Fm-3m Pt(110) on Fm-3m LaMg3(110), fit 3 by r²SCAN+rVV10 → work of separation 4.45 J m-2, shortest nearest-neighbour distance across the interface 2.49 Å, Φ(film) − Φ(substrate) 1.85 eV
InPS4(100) with a WN(10-10) overlayer by r²SCAN+rVV10 (remark: this method failed a lab check: work of separation) → work of separation 0.230 J m-2
NbIr3(100)/InP(100) by r²SCAN+rVV10 with HSE06 band edges (remark: this method failed a lab check: a barrier's change between two metals on one substrate) → Φ_Bn 0.302 eV, Φ_Bp 1.08 eV
Mg3NF3(100)/SrS(100) interface by r²SCAN+rVV10 with HSE06 band edges → valence band offset (film relative to the substrate) -0.773 eV, conduction band offset (film relative to the substrate) 1.29 eV